Computed values

According to r²SCAN on HSE06 geometries, substitutional zirconium on the aluminum site in sapphire (alumina) (charge 0, spin 1/2, about C1 symmetry, nucleus: Al with 6 O at 1.83 to 1.98 Å, 3.64 Å from the atom with the most spin) (remark: the isotropic part lacks core polarization) has an isotropic hyperfine parameter a for ²⁷Al of 20.1 MHz and a ²⁷Al dipolar hyperfine coupling b (A_∥ = a_iso + 2b) of 0.96 MHz. At the r²SCAN level, V_O containing one H in amorphous In_2Ga_1Zn_3O_x (0 charge state, H–Zn and H–In bond lengths 1.69 and 2.10 Å, shortest H···O distance 2.75 Å) (remark: a learned potential made the glass) shows a Bader atomic charge of H of -0.45 e. At the r²SCAN level, a complex of substitutional boron on the gallium site and substitutional magnesium on the gallium site in hexagonal gallium nitride (charge -1, C1 symmetry, local vibrational mode: the 3rd highest of 8) (remark: may lie within the host's longitudinal optical band) shows a harmonic vibrational frequency shift on substituting ¹⁰B for the defect's ¹¹B of 10.8 cm^-1. At the GGA-PBEsol level, a single Mo atom adsorbed on a pseudomorphic Au bilayer on Ru(0001) (remark: the same calculation in r2SCAN+rVV10 missed its lab check on metal adatoms; the added element's arrangement is assumed) shows an energy change on adsorbing an isolated atom on the surface (negative if bound) of -3.087 eV. According to ωB97X-D3(BJ), gaseous LuCl3⁻ (doublet, anion of: lutetium trichloride) has a zero-point energy correction of 0.069 eV. At the ωB97M(2)//PBE0-D3(BJ) level, the gas-phase reaction NiMe2(tmeda) → NiMe2 + tmeda (tmeda: tetramethylethylenediamine) (remark: not checked against measurements; far from the other functionals; a ground state's spin is unsure) shows an enthalpy of bond dissociation at 298 K of 286.8 kJ/mol. According to PBE0-D3(BJ)/SMD//B3LYP-D4 with no outer waters, the aqueous conversion of [Cu(C2H7NO)(H2O)4]²⁺ (octahedral, doublet, ligand bound by 1 alcohol OH and 1 amine N, protonated at coordinated alcohol O) to [Cu(C2H7NO)(H2O)3]²⁺ (square pyramidal, doublet, ligand bound by 1 alcohol OH and 1 amine N, protonated at coordinated alcohol O) (balanced by liquid water; ligand, in any protonation state: ethanolamine) (remark: not checked against measurements) has a standard-state Gibbs free energy change (25 °C) of 0.8 kJ/mol. According to ωB97M-V/SMD//B3LYP-D4, the attack of HF2⁻ on Si(OH)3-C(SiH3)3 (a cluster representing SiC or SiCO) with Si–C cleavage in water (1 M etchant, 3 more waters treated explicitly, associative channel) (remark: this method missed its lab check) has an activation free energy at 25 °C (largest rise from the reactants or any earlier minimum) of 83.4 kJ/mol, a log10 of the per-bond transition state theory rate in s⁻¹ at 25 °C in 1 M etchant of -1.8 and a log10 of the bimolecular Eyring rate constant per bond (L mol⁻¹ s⁻¹, 25 °C, dilute limit) of -1.8. At the transition-state theory on PBE0-D3(BJ) level, the gas-phase reaction Ge(NEtMe)4 → GeH(NEtMe)3 + MeN=CHMe (remark: not checked against measurements) shows a log10 of the HPL rate constant k∞ in s⁻¹ at 200 °C of -17.8, a log10 of the HPL rate constant k∞ in s⁻¹ at 300 °C of -12.3 and a log10 of the HPL rate constant k∞ in s⁻¹ at 400 °C of -8.4. At the r²SCAN+rVV10//rev-vdW-DF2 level, Mo(PhEt) adsorbed on Mo(110) (PhEt: ethylbenzene) (remark: the same calculation in rev-vdW-DF2 missed its lab check) shows a formation energy E_f with respect to solid molybdenum and gaseous CH4 and H2 of 6.78 eV. According to r²SCAN+rVV10, magnesium- and zirconium-codoped wurtzite GaN, with 8.33% and 8.33% of cation sites occupied, respectively (unstressed, one Ga40Mg4Zr4N48 SQS, uniform polarity inversion across the flat-layer hexagonal state) (remark: this method missed its lab check; real films switch at far lower fields) has a homogeneous-switching coercive field from the path's steepest slope, forward of 31.0 MV/cm and a theoretical intrinsic coercivity from the steepest slope of the polarization-reversal path, backward of 29.6 MV/cm. At the r²SCAN level, titanium nitride (TiN) (Fm-3m) (fully relaxed (110)[001] shear deformation) (remark: past the first instability in r2SCAN) shows a d_min(Ti–N) at peak stress (neighbor pairs of the unstrained lattice) of 2.06 angstrom and a length of the longest original Ti–N bond at the stress maximum of 2.25 angstrom. At the HSE06 on r²SCAN geometries level, the APB on (110) in zinc selenide (ZnSe) (F-43m) (slid off the ideal structure parallel to the fault plane, biaxially compressed by 2% in that plane) (remark: not checked against measurements) shows a fault energy per unit area of 2087 mJ/m². At the harmonic transition-state theory on rev-vdW-DF2 level, the reaction SiN(C(CH3)(NCH3))(CH3)* → Me-amd* + Si* on Ni/Si-terminated NiSi(111) (Me-amd: N,N'-dimethylacetamidinate) (remark: this method missed its lab check on barriers; the surface itself rearranges) shows a decadic logarithm of the forward rate coefficient in s⁻¹ at 200 °C of 5.7, a decadic logarithm of the forward rate coefficient in s⁻¹ at 300 °C of 6.9, a decadic logarithm of the forward rate coefficient in s⁻¹ at 400 °C of 7.8 and a lg(k_rev/s⁻¹) at 300 °C, site-normalised, unit coverages of 4.5. According to r²SCAN, a Zn atom (bonded to 4 O; 3.67 Å from the defect) at an O vacancy (charge 0; the missing O was bonded to 3 In and 1 Zn; nearest metals In at 1.9 Å, In at 2.2 Å, Zn at 2.3 Å, In at 2.3 Å and Zn at 3.2 Å) in In-Ga-Zn oxide (amorphous, 4:2:3 metal atomic ratio) (remark: not checked against measurements; a learned potential made the glass; it may ionize in a larger cell; with the core hole its sign may differ) has an initial-state Zn 1s core-level shift (CLS) from the mean Zn binding energy in the defect-free film of 0.25 eV and an initial-state Zn 1s core-level binding energy shift relative to the same atom in the defect-free structure of -0.04 eV. At the RPBE level, a threefold-coordinated Si atom with one dangling bond and three Si neighbours, near the interface between Si2N2O and Si(001) (1.0 Å into the Si from interface 2, total charge 0, reaction: Si-H + H′2 → Si-H′ + HH′) (remark: one path at one site in one model; the same calculation in HSE06 missed its lab check) shows an initial-state energy relative to the isolated neutral passivated site and gas-phase H2 of 1.09 eV, an energy of the transition state with respect to a lone neutral passivated site and a free H2 molecule of 2.80 eV and an energy of the final state with respect to the neutral passivated site alone and a free H2 molecule of 1.09 eV. According to rev-vdW-DF2, PtSe2 on SnS2 (antiparallel heterobilayer, AbC BaC stacking) (stacking listed bottom to top, anions in uppercase, layers strained to a common in-plane lattice constant) (remark: not checked against measurements) has a ΔV (top vacuum − bottom vacuum) of -101.7 mV, an interlayer shear phonon frequency with the layers treated as rigid of 16.7 cm^-1 and a rigid-layer breathing mode frequency of 27.1 cm^-1. At the ωB97X-D3(BJ) level, an intermediate of the gas-phase ligand exchange TiF4 + AlCl3 → TiClF3 + AlCl2F (singlet, with both the old and the new bonds) shows a r(Ti–F) of the scissile bond of 2.09 angstrom, a Ti–F Mayer BO (bond cleaved in the reaction) of 0.33, a r(Al–Cl) of the scissile bond of 2.16 angstrom, an Al–Cl Mayer BO (bond cleaved in the reaction) of 0.90, a Ti–Cl distance (bond formed in the reaction) of 2.66 angstrom and a MBO(Ti–Cl) for the bond formed during the reaction of 0.43. At the HSE06 at r²SCAN's lattice level, interstitial N in diamond cubic Si (Fd-3m) (charge +1, C2v symmetry, local vibrational mode: the highest of 2, mainly a stretch of Si-N) shows a harmonic mode frequency ω (64-site supercell, Brillouin zone sampled at one point) of 898 cm^-1. At the HISS level, substitutional Si on the C site near the SiO2/4H-SiC(11-20) interface (in 4H-SiC, d = 2.0 Å from interface 2, site CN = 4 (Si)) (remark: one site in one model; one charge is only metastable; the same calculation in HSE06 missed its lab check) shows a thermodynamic transition level ε(0/-1) relative to the 4H-SiC valence band maximum of 3.74 eV. According to transition-state theory on rev-vdW-DF2//r²SCAN+rVV10, the reaction C5H13O2Si* + H* → C3H8 + C2H6O2Si* at a full inhibitor layer of trimethoxy(propyl)silane (bound by Si(nPr)(OMe)3 + H* → SiC5H13O2* + CH4O; 2.5 per nm²) on amorphous HfO2 with 6.7 OH/nm² (surface cell area 1.19 nm²) (remark: r2SCAN+rVV10 missed its lab check on layers' densities and losses; one patch of a glass that a learned potential made; the loss may only thin the layer; with estimated vibrations) has a log10 of the site-normalized net reaction rate in s⁻¹ at 150 °C, with competing channels neglected of -10.3, a log10 of the site-normalized net reaction rate in s⁻¹ at 250 °C, with competing channels neglected of -5.6, a log10 of the site-normalized net reaction rate in s⁻¹ at 350 °C, with competing channels neglected of -2.4 and a log10 of the site-normalized net reaction rate in s⁻¹ at 450 °C, with competing channels neglected of -0.1. According to r²SCAN, PbTa3S6 (P63/mcm) (r2SCAN structure) has an a-axis ρ₀λ figure of merit in the constant-mean-free-path approximation of 26.4 ×10⁻¹⁶ Ω m², a ρλ along the c axis at constant λ of 434 ×10⁻¹⁶ Ω m² and a ρλ product (constant mean free path, from the direction-averaged conductivity) of 38.5 ×10⁻¹⁶ Ω m². At the PBEsol ΔSCF on r²SCAN+rVV10 geometries level, an O atom (in C2H6GaO; bonded to H and Ga, and to Zn of the surface) of the adsorbed product of the step O-GaEt2* + H2O → O-GaEt(OH)* + C2H6 (earlier: GaEt3 binds at O-H and loses Et as C2H6) on hydroxylated wurtzite ZnO(0001) (5.6 bridging OH/nm²) (surface coverage 0.92 nm⁻²) (remark: its lab check passed, but had no case like this; the slab has an unscreened polarization field; the slab's own field lowers the top's lines by roughly 0.2 eV against the substrate's; the product may have lower forms) shows an O 1s binding energy (referenced to the vacuum level of the adsorbate-free surface, calibrated to one measured line) of 535.00 eV and a ΔBE(O 1s) vs. the substrate peak of 1.47 eV. At the RPBE level, interstitial F at the metastable form of the coincidence interface of tetragonal MoSi2(110) with O-terminated α-quartz SiO2(0001) (one solute atom per 1.59 nm², with SiO2 strained 4.4% and 4% to fit a 9:7 surface-cell match at 19° rotation) (remark: the same calculation in r2SCAN missed its lab check; an idealized interface, with no sites tried inside the SiO2; the partner has distorted; the clean interface may be only metastable; the conductor would break within itself first; the fracture surfaces are metastable; the bare oxygen-rich face may have a lower form) shows a change in ideal work of separation per segregant atom, Rice-Wang thermodynamic model, segregant on the MoSi2 fracture surface (negative if embrittling) of -0.12 eV. At the BEEF-vdW on rescaled rev-vdW-DF2 geometries level, the CoSi(100) slab with one Pt atom substituted at the Co site 0.9 Å below its Co/Si-terminated surface (remark: the same calculation in rev-vdW-DF2 missed its lab check on pure metals; the clean slab may be magnetic) shows a substitution energy ΔE_sub (Pt source: solid Pt, Co sink: bulk ferromagnetic Co) of -0.06 eV. According to PBE0-D3(BJ)/SMD//B3LYP-D4 with 12 explicit outer waters, the deprotonation of [Pt(OH)4(H2O)2] to [Pt(OH)5(H2O)]⁻ and H⁺ in aqueous solution (remark: the same calculation in ωB97M-V/SMD missed its lab check; the method's mean absolute error on like measurements is 2.2 log units) has an acid ionization constant (pK_a) at 25 °C of 4.3. At the PBEsol on HSE06 geometries level, an O vacancy with added H (charge +3; 0.3 Å into the amorphous HfO2 from the interface; nearest its centre are H at 0.0 Å, O at 1.0 Å and O at 1.9 Å) in a stack of amorphous HfO2/amorphous In3GaZn2O8 heterostructure (remark: atoms' shifts narrowly missed their lab check; one small model of the interface; includes a wider rearrangement of the stack; atoms move off their sites; the passivant doesn't stay bonded at the defect) shows a defect-induced initial-state ΔE_B(In 3d) for one atom at a distance of 3.2 Å from the defect center of 0.49 eV, a change in O 1s binding energy on introducing the defect (initial-state model, single atom, lower in value of 2 kinds of site 3.4 Å from the defect centre) of 0.41 eV, a defect-induced initial-state O 1s binding-energy shift for one atom 3.4 Å from the defect center (higher-valued of 2 site types at that distance) of 0.68 eV and a defect-induced initial-state ΔE_B(O 1s) for one atom at a distance of 3.5 Å from the defect center of 0.50 eV. According to HISS, hydrogen interstitial defect in amorphous In-Ga-Zn oxide of metal composition In:Ga:Zn = 4:1:1 (Δμ = 0 relative to ½H2, E_F = CBM, sample 6 with 174 atoms) (remark: a learned potential made the glass; the activation energy is too high, to judge by measurements; the highest saddle's energy is only estimated) has an E_f + E_m (lowest formation energy, long-range migration barrier), q = +1 of 0.28 eV. At the HSE06 (partly with r²SCAN force constants) + T-matrix and Boltzmann transport level, interstitial Al in C (Fd-3m) (charge -1, no free-carrier scattering, 1e20 defects/cm³) (remark: the same calculation in r2SCAN missed its lab check on dopants that give free carriers; from a small supercell, whose images affect the defect strongly) shows a lattice thermal conductivity (LTC) at T = 200 K of 1160 W/(m K), a lattice thermal conductivity (LTC) at T = 400 K of 421 W/(m K) and a lattice thermal conductivity (LTC) at T = 600 K of 338 W/(m K). According to ωB97X-D3(BJ), gaseous MoOS2⁺ (doublet, rearranged, cation of: oxodisulfidomolybdenum) has a distance between Mo and O of 1.628 angstrom and a smallest Mo–S separation of 2.297 angstrom. According to r²SCAN on r²SCAN+rVV10 geometries, a surface O atom (bonded to 3 La, and to Mo of the adsorbate; 0.7 Å below the adsorbate-free surface's top heavy atom) beside the adsorbed product of the step O-H* + MoO2Cl2 → O-MoO2Cl* + HCl on hexagonal La2O3(0001) hydroxylated to 10.0 OH groups/nm² (surface coverage 0.83 nm⁻²) (remark: one of several forms of this termination; the surface is metastable, as it has a lower form; the product may have lower forms; a little less sure, as it converged slowly) has an O Bader charge (core-hole state, incl. hole charge) of -0.73 e. According to r²SCAN, diffusion of the Ni self-interstitial along the metastable form of the coincidence interface of NiAl(110) with N-terminated wurtzite AlN(000-1) (matched at 8:11 surface cells, rotated by 12.4°, AlN strained by 3.7% and -2.7%) (remark: this method missed its lab check; an idealized interface; the defect's lowest form includes an antisite, and might come apart; the clean interface may be only metastable) has a migration energy along [1-10] of 0.84 eV.